{"compound": "Ge₃As₂P", "space_group": "C2/m", "method": "r²SCAN+rVV10", "BTE-calculated LTC along the a axis at 300 K using r2SCAN [W/m·K]": 5.92, "lattice thermal conductivity along the b axis at 300 K (BTE, r2SCAN) [W/m·K]": 33.63, "κ_L,c(300 K) from DFT (r2SCAN) + phonon BTE [W/m·K]": 7.99, "phonon mean-free-path at a normalised accumulated thermal conductivity of 0.5 at 300 K (Peierls–Boltzmann equation, r²SCAN) [nm]": 95.5, "Tr(κ_L)/3 of the isotopically pure material at 300 K (BTE, r2SCAN functional) [W/m·K]": 17.96, "four-phonon scattering fraction for heat-carrying modes at 300 K from the Boltzmann transport equation with r2SCAN [%]": 7.0}